DFT results

* PbCdTe$_2$ (P3m1): PBE+D3 (remark: without LO-TO splitting) maximum zone-center phonon frequency (no LO-TO splitting) 145 1/cm